[r2SCAN] added Ga atom in a-Si4O5N2, total cell charge +3, mean over cells of the lowest-energy site (remark: this method missed its lab check; a learned potential made the glass): nearest-neighbour distance from Ga = 1.81 angstrom
[CCSD(T)//ωB97X-D3(BJ)] the gas-phase dissociative ionization e⁻ + HfClBr3 → HfClBr2 + Br⁺ + 2 e⁻ (remark: not checked against measurements): minimum energy thermochemically required for the reaction at 0 K = 16.18 eV
[r2SCAN+rVV10] amorphous SiO2 with 4.1 OH per nm², reaction O-H* + O-Sn(NMe2)3* → (O)2Sn(NMe2)2* + HNMe2 (later ligand exchange; following O-H* + Sn(NMe2)4 → O-Sn(NMe2)3* + HNMe2; the grafted Sn is bonded to one O of the surface), 1.45 nm² cell (remark: this method missed its lab check on barriers; one patch of a glass that a learned potential made): E_act = 0.34 eV, reverse barrier from the adsorbed products = 0.89 eV, energetic span of the reaction path, desorption included (largest rise from any state to a later one) = 0.92 eV
[harmonic transition-state theory on optB88-vdW//rev-vdW-DF2] H atom transfer from adsorbed CH3CH2CH2CH3 to the Si-terminated NbSi2(10-12) surface, leaving CH3CH2CH2CH2* (remark: the same calculation in rev-vdW-DF2 missed its lab check on barriers; the surface itself rearranges): decadic logarithm of the forward rate coefficient in s⁻¹ at 200 °C = -0.7, decadic logarithm of the forward rate coefficient in s⁻¹ at 300 °C = 1.5, decadic logarithm of the forward rate coefficient in s⁻¹ at 400 °C = 3.0, log10 of the reverse reaction rate per site in s⁻¹ at unit coverages and 300 °C = 0.2, base-10 logarithm of the reactive sticking coefficient at 300 °C = -9.9
[scalar-relativistic CCSD(T)] an isolated pair of neutral Al and Au atoms, lowest electronic state found, head-on collision, by centre-of-mass energy (remark: not checked against measurements): closest-approach distance at 1 eV = 1.749 angstrom, closest-approach distance at 3 eV = 1.674 angstrom, closest-approach distance at 10 eV = 1.515 angstrom, closest-approach distance at 30 eV = 1.305 angstrom, closest-approach distance at 100 eV = 1.048 angstrom, closest-approach distance at 300 eV = 0.806 angstrom
[LAK on r2SCAN geometries] amorphous InGaZnO4 of low density (5.24 g/cm³), O atom (bonded to 2 Ga and 1 Zn; 2.56 Å from the defect) at an O vacancy holding one H (charge -1; as H on metal; the missing O was bonded to 1 Ga and 2 Zn; nearest metals Zn at 1.3 Å, Zn at 1.6 Å, Ga at 1.7 Å, In at 3.1 Å and Zn at 3.5 Å) (remark: such values missed their lab check; a learned potential made the glass; metals trap two of the electrons, and in HSE06 such forms are almost never as stable as charge +1): electric quadrupole coupling constant C_Q of the O-17 nucleus = 5.04 MHz
[r2SCAN+rVV10] polar tetragonal (P4mm) BaTiO3(001) slab between the (001) faces of two short-circuited platinum electrodes, 16 cation planes thick, ending in TiO2 below and BaO above, fcc Pt strained to fit the film, abrupt single-domain model, polarized toward the top interface, reached by spontaneous reversal from the opposite polarity, at the interface that the polarization points away from (remark: not checked against measurements): height of the first electrode layer above the film's outermost cations = 2.18 angstrom, intralayer buckling of the electrode's 1st layer = 0.00 angstrom, σ_Bader (electrode half next to the interface) = 0.49 e/nm², average Bader charge of the film's outermost O atoms = -1.14 e, maximum protrusion of film oxygen beyond the film's outermost cations = 0.07 angstrom
[DD-r2SCAN] alpha-alumina, selenium at the oxygen position, net spin 1 μB at charge +3 and 0 μB at charge +2, in a metastable form at charge +3 and +2 (remark: one charge is never the lowest (negative U)): (2+/3+) defect level above the top of the valence band = 3.58 eV, (2+/3+) defect level below the bottom of the conduction band = 6.56 eV
[r2SCAN] O-adsorbed Ru2Al3(110) surface in the Os2Al3 structure, 1 O atom per cell, slab cell with in-plane area A = 155 Å^2: d(Al–O), mean over bonds between added atoms and substrate = 1.78 angstrom, d(Ru–O), mean over bonds between added atoms and substrate = 2.14 angstrom
[PBE0-D3(BJ)//ωB97X-D3(BJ)] gas-phase dissociative electron attachment e⁻ + Ta(NtBu)Br → TaBr + NtBu⁻ (remark: not checked against measurements; includes a large, rough spin-orbit shift; a ground state's spin is unsure): minimum energy thermochemically required for the reaction at 0 K = 5.83 eV
[DD-r2SCAN] 4H-silicon carbide in P6_3mc, fluorine at the carbon position, C site with quasi-cubic stacking, spin magnetic moments of 1 μB in the 0 charge state and 0 μB in the -1 charge state, with the -1 state in a metastable atomic configuration: mass-weighted lattice relaxation ΔQ between the 0 and -1 charge states = 1.20 amu^½ Å, max. atomic displacement, 0/-1 = 0.16 angstrom
[r2SCAN+rVV10] isolated Na atom on a suspended pristine 1H-MoS2 monolayer, TS for passing through the sheet: distance from the sheet's mid-plane = 0.00 angstrom, QB(Na) = 0.78 e, Hirshfeld atomic spin moment, Na = 0.01 μB, net spin magnetization = 1 μB, nearest-neighbor Na–Mo distance = 2.27 angstrom, nearest-neighbor Na–S distance = 2.37 angstrom
[rev-vdW-DF2] CH* on O-precovered Ru(0001), 11.8 O nm⁻², supercell area of 1.02 nm²: nearest surface Ru distance from adsorbate C = 1.99 angstrom, C–H bond distance in the adsorbate = 1.10 angstrom
[r2SCAN] beta-gallium oxide in C2/m, chromium at the gallium position, 4-fold O-coordinated Ga site, mean distance 1.84 Å, total magnetic moment 0 μB for q = +3 and 1 μB for q = +2 (remark: a lower electronic state was found; one charge would lose its carrier to a band; the host also self-traps holes; such barriers missed their lab check, and real ones can be far lower): classical thermal barrier for hole capture from the 1D configuration-coordinate model, starting charge state +2 = 0.27 eV, nonradiative hole capture barrier in the Marcus approximation, charge state +2 before capture = 0.26 eV
[r2SCAN+rVV10] wurtzite CdSe, 180° domain wall, (10-10) wall plane, IDB* model of the zigzag inversion domain boundary, ε11 = ε22 = +3% (3 = polar axis) (remark: not checked against measurements; small changes of the gap are unreliable): computed Eg (of a single domain, on the supercell's k-mesh) = 0.96 eV, computed Eg (with the walls, on the supercell's k-mesh) = 0.96 eV, E_VBM − E_VBM(single domain) = 0.02 eV, CBM relative to the single-domain CBM = 0.02 eV
[HSE06] gallium nitride (GaN), gallium-on-nitrogen antisite defect, charge +1, spin 3/2, about C3v symmetry, nucleus: Ga with 3 N at 1.92 Å and 1 Ga at 2.34 Å, 2.34 Å from the atom with the most spin (remark: the isotropic part lacks core polarization): principal value of A(⁶⁹Ga) closest to zero = 31.4 MHz, intermediate-magnitude principal value of the ⁶⁹Ga hyperfine tensor = 31.4 MHz, ⁶⁹Ga A-tensor eigenvalue of largest magnitude = 103 MHz
[HISS] a-In-Zn-O (In:Zn = 1:3) containing an O_i defect, where, in charge state 0, a peroxide bond joins an O lying 1.95 Å from Zn and 2.21 Å from In to an O lying 1.95 and 2.06 Å from two Zn atoms (remark: a learned potential made the glass; not checked against measurements, and a related check on crystals missed; a single hole may be bound too weakly; one site in one model; includes a lasting rearrangement of the glass): (-/0) defect level below the bottom of the conduction band = -0.14 eV, (2-/-) defect level below the bottom of the conduction band = 1.74 eV, acceptor ionization energy (-/0) = 3.11 eV, (2-/-) defect level above the top of the valence band = 1.23 eV
[r2SCAN ΔSCF on r2SCAN+rVV10 geometries] hydroxylated m-HfO2(-111) with terminal and bridging OH coverages of 2.3 and 2.3 nm⁻², C atom (in C3H5O2; bonded to 2 H and 2 C) of reacted EtCOOH (split into C3H5O2 (on Hf) and H (on O)), θ = 0.76 nm⁻² (remark: not checked against measurements; other products may be lower): core-level C 1s binding-energy shift (relative to C bonded to 2 H and 2 C in gaseous EtCOOH) = -0.84 eV, initial-state part of the C 1s shift (relative to C bonded to 2 H and 2 C in gaseous EtCOOH) = 0.29 eV, final-state (screening) part of the C 1s shift (relative to C bonded to 2 H and 2 C in gaseous EtCOOH) = -1.13 eV
[PBE0-D3(BJ)/SMD//B3LYP-D4] HF2⁻ attack on Si(OSiH3)2(SiH3)–H (molecular model of native silicon oxide) in water with rupture of the Si–H bond, 3 additional explicit water molecules, 1 M etchant, associative mechanism (remark: this method missed its lab check): G(reactant complex) − G(separated reactants) at 25 °C = 38.5 kJ mol⁻¹, free energy of TS1 (Si–O formation with H transfer) relative to the isolated reactants at 25 °C = 81.4 kJ mol⁻¹, ΔG of the first intermediate (adduct) vs. separated reactants at 25 °C = 76.3 kJ mol⁻¹, Gibbs energy of the second transition state relative to the separated reactants (Si-F forms, Si-O breaks and H transfer, 25 °C) = 107.0 kJ/mol, ΔG of the second intermediate vs. separated reactants (adduct, 25 °C) = 39.2 kJ mol⁻¹, Gibbs energy of the third transition state relative to the separated reactants (Si-H breaks and H transfer, 25 °C) = 60.8 kJ/mol
[r2SCAN+rVV10] aluminum-doped tetragonal HfO2 (space group P42/nmc) with Al on 6.25% of its cation sites and compensating vacancies on 1.56% of its O sites, epitaxial constraint: polar phase (001), biaxial strain 0%, orientation of lowest energy for this phase, 1 SQS, Hf30Al2O63 (remark: the tetragonal cell is distorted, and is tetragonal only on average): mean BEC of Al = 3.08 e, mean BEC of Hf = 5.17 e, mean BEC of O = -2.56 e
[DD-PBE0 on HSE06 geometries] silicon (Si), substitutional nitrogen atom, charge 0, spin 1/2, about C3v symmetry, nucleus: Si with 4 Si at 2.35 to 2.36 Å, 5.83 Å from the atom with the most spin, mean of 3 alike: ∫(ρ↑ − ρ↓) dV over the atom's Voronoi cell = 0.018 electrons
[harmonic transition-state theory on rev-vdW-DF2] *NH3 + *Cl → *NH2 + *HCl over Si-terminated HfSi(210) (cell axes b < c < a) (remark: this method missed its lab check on barriers; freeing the products takes more than this barrier; a reactant or product has no intact minimum): log10 of the forward rate constant in site⁻¹ s⁻¹ at 200 °C and unit coverages = -6.6, log10 of the forward rate constant in site⁻¹ s⁻¹ at 300 °C and unit coverages = -3.1, log10 of the forward rate constant in site⁻¹ s⁻¹ at 400 °C and unit coverages = -0.6
[ωB97M-V//ωB97X-D3(BJ)] gas-phase dissociation GaF3(C2H4)⁻ (rearranged) → GaF2(C2H4) + F⁻ (remark: not checked against measurements): dissociation energy (T = 0 K) = 3.75 eV
[LAK on r2SCAN geometries] amorphous indium gallium zinc oxide with an atomic ratio of In:Ga:Zn = 5:1:3, O atom (bonded to 3 In; 1.91 Å from the defect) at interstitial H (charge +1; as a hydroxyl; nearest metals In at 2.3 Å, In at 2.5 Å, In at 2.6 Å, Ga at 2.6 Å and In at 3.2 Å) (remark: such values missed their lab check; a learned potential made the glass): electric quadrupole coupling constant C_Q of the O-17 nucleus = 4.44 MHz
[ωB97M-V//ωB97X-D3(BJ)] gas-phase dissociation InMe2(SiCl3)⁻ → InMe(SiCl3)⁻ + CH3 (remark: not checked against measurements): dissociation energy (T = 0 K) = 1.53 eV
[r2SCAN+rVV10 with HSE06 band edges] indium arsenide (InAs), chromium at the indium position (remark: spin-orbit coupling matters here, and is left out; less sure for a partly filled d or f shell; this method missed its lab check): (0/+) defect level above the top of the valence band = 0.24 eV, donor ionization energy (0/+) = 0.19 eV [lab value: InAs (F-43m): defect level below the conduction band = 160 meV (for Cr, donor)]
[HSE06 on r2SCAN+rVV10 geometries] wurtzite Zn0.67Mg0.33O with uncompensated vacancies on 6.25% of the O sites, stress-free, one quasi-random Zn32Mg16O45 cell, uniform polarization reversal through the layered hexagonal structure: computed Eg (at the transition state) = 2.88 eV
[r2SCAN+rVV10//rev-vdW-DF2] CO2/CoAl(110) with mixed Al/Co termination (remark: the same calculation in rev-vdW-DF2 missed its lab check; the slab's lower magnetic state isn't used): ΔE_ads (negative for stable adsorption) = -1.02 eV, E_form (ref. H2O(g), CH4(g), H2(g)) = 1.31 eV
[a collision-limit estimate on ωB97M(2)//PBE0-D3(BJ)] gas-phase reaction ZrCl2 → ZrCl + Cl (remark: not checked against measurements; a ground state's spin is unsure; spin-orbit coupling is treated only roughly): log10 of an upper bound on the high-pressure rate constant in s⁻¹ at 200 °C = -42.4, log10 of an upper bound on the high-pressure rate constant in s⁻¹ at 300 °C = -32.3, log10 of an upper bound on the high-pressure rate constant in s⁻¹ at 400 °C = -25.1
[r2SCAN with HSE06 band edges] zinc selenide (ZnSe), germanium at the zinc position (remark: the host's gap may be too narrow): (+/2+) defect level above the top of the valence band = 0.94 eV, (+/2+) defect level below the bottom of the conduction band = 1.48 eV, (0/+) defect level above the top of the valence band = 1.27 eV, donor ionization energy (0/+) = 1.15 eV
[rev-vdW-DF2//r2SCAN+rVV10] I-covered Al(111) at a coverage of 7.3 I atoms/nm², starting from the clean surface, 0.83 nm² supercell (remark: a rebuilt layer, which a real surface needn't reach; r2SCAN+rVV10 missed its lab check on level shifts): φ = 5.42 eV, Δφ vs. the unmodified surface = 1.18 eV
[transition-state theory on r2SCAN+rVV10] vitreous Si3N4, one Ar atom, one amorphous cell, at its Si7N7 ring bottleneck, nearest atom 1.15 Å from the center in the gas-free matrix, minimum penetrant–matrix distance Ar–N 2.51 Å (remark: not checked against measurements; a learned potential made the glass; bonds of the glass change; a lower path may be missing; uncertain by an order of magnitude or more; a real film may be far more permeable): cell-specific log10 permeability (mol/(m s Pa), dilute gas, T = 25 °C) = -137.2, cell-specific log10 permeability (mol/(m s Pa), dilute gas, T = 200 °C) = -91.8, cell-specific log10 permeability (mol/(m s Pa), dilute gas, T = 400 °C) = -68.8, cell-specific log10 permeability (mol/(m s Pa), dilute gas, T = 900 °C) = -45.6